Calculated properties

## antifluorite Li$_{2}$O(111) with an orthorhombic SrBi$_{2}$Ta$_{2}$O$_{9}$(110) overlayer
r²SCAN+rVV10 results
interfacial work of separation: 0.77 J/m²
minimum interfacial distance: 1.76 angstrom
interface dipole (ID): 1.27 eV

## largely disordered Re$_{3}$Ca/a-HfSiO$_{4}$
r²SCAN results
remark: a learned potential made the glass
electrode work function (WF) after interface cleavage: 2.677 eV
work of separation with slabs frozen at the interface geometry: 3.394 J/m²